r²SCAN run on Al6 Ni5 Pt1 (#123), point defect v(Al)^0 (site 2 of 3), 48-atom simulation cell finished: avg. 1NN radial relaxation around the defect (+ outward, − inward) = -0.025 Å, maximum host-atom displacement = 0.099 Å
r²SCAN run on Bi3 La6 Sb1 Te2 (#12), point defect v(La)^0 (next to 3 Bi and 3 Te), 36-atom simulation cell finished: avg. 1NN radial relaxation around the defect (+ outward, − inward) = 0.019 Å, maximum host-atom displacement = 0.060 Å
r²SCAN run on Cu6 Ni1 Zn1 (#123), point defect Ni(Zn)^0, 32-atom simulation cell finished: avg. 1NN radial relaxation around the defect (+ outward, − inward) = -0.025 Å, maximum host-atom displacement = 0.025 Å
r²SCAN run on CsRbAgSb (P21/m), neutral Cs vacancy, 32-atom cell finished: avg. 1NN radial relaxation around the defect (+ outward, − inward) = -0.066 Å, maximum host-atom displacement = 0.687 Å
r²SCAN run on Ge3 Ta3 Ti2 (#193), point defect Ti(Ta)^0, 32-atom simulation cell finished: avg. 1NN radial relaxation around the defect (+ outward, − inward) = 0.034 Å
r²SCAN run on VRuCoSi3 (R3m), neutral Ru-on-Co antisite, 24-atom cell finished: avg. 1NN radial relaxation around the defect (+ outward, − inward) = 0.103 Å, maximum host-atom displacement = 0.374 Å
r²SCAN run on Ag1 Au1 Cu2 (#47), point defect Cu(Ag)^0, 32-atom simulation cell finished: avg. 1NN radial relaxation around the defect (+ outward, − inward) = -0.064 Å, maximum host-atom displacement = 0.079 Å
r²SCAN run on Bi1 Ca1 Pd3 (#74), point defect Bi(Ca)^0, 30-atom simulation cell finished: avg. 1NN radial relaxation around the defect (+ outward, − inward) = -0.073 Å, maximum host-atom displacement = 0.277 Å
r²SCAN run on Co1 Ga2 Ti6 (#189), point defect v(Ti)^0 (14-fold site), 27-atom simulation cell (remark: doubtful: the result may have an error that comes from the set-up or the analysis) finished: avg. 1NN radial relaxation around the defect (+ outward, − inward) = -0.152 Å
r²SCAN run on O4 Ta1 V1 (#13), point defect Va(O)^0 (next to 1 Ta and 2 V), 24-atom simulation cell finished: avg. 1NN radial relaxation around the defect (+ outward, − inward) = -0.027 Å, maximum host-atom displacement = 0.100 Å
r²SCAN run on PtIn5 (I4/mcm), neutral In vacancy (9-fold site), 24-atom cell finished: avg. 1NN radial relaxation around the defect (+ outward, − inward) = -0.093 Å, maximum host-atom displacement = 0.462 Å
r²SCAN run on As1 Ca1 Ni4 P2 (#123), point defect As(P)^0, 32-atom simulation cell finished: avg. 1NN radial relaxation around the defect (+ outward, − inward) = 0.130 Å, maximum host-atom displacement = 0.145 Å
r²SCAN run on As2 La2 O2 Pd1 Zn1 (#115), point defect v(La)^0, 32-atom simulation cell finished: avg. 1NN radial relaxation around the defect (+ outward, − inward) = 0.277 Å, maximum host-atom displacement = 0.284 Å
HSE run on Cd1 Mg1 Se4 Zn2 (#156), point defect Cd(Mg)^0, 32-atom simulation cell finished: avg. 1NN radial relaxation around the defect (+ outward, − inward) = 0.066 Å, maximum host-atom displacement = 0.072 Å
r²SCAN run on Ag5 Cu2 (#12), point defect Ag(Cu)^0, 35-atom simulation cell finished: avg. 1NN radial relaxation around the defect (+ outward, − inward) = 0.066 Å, maximum host-atom displacement = 0.125 Å
r²SCAN run on C1 Mo4 N7 Zr4 (#6), point defect v(Zr)^0 (site 2 of 4), 32-atom simulation cell finished: avg. 1NN radial relaxation around the defect (+ outward, − inward) = 0.086 Å, maximum host-atom displacement = 0.292 Å